Calculated properties

| formula | space group | theory | result | expt. |
|---|---|---|---|---|
| KVMoO₆ | P2₁ | r²SCAN+rVV10 | ΔH_f -2.37 eV per atom | - |
| thortveitite-type In₂Si₂O₇ | - | an optimally tuned hybrid with spin-orbit coupling | theoretical bandgap energy 6.06 eV | - |
| Ra4Cu3TeO12 | R-3m | r2SCAN | ΔH_f -1.67 eV per atom | - |
| KVO₃ | Pnma | r2SCAN | ρ 2.88 g/cc; energy above the convex hull of competing phases 20 meV/atom; cohesive energy of the solid 5.33 eV per atom | KVO3 (orthorhombic, Pbcm): density = 2.848 g/cm³ (calculated from measured cell, X-ray density) |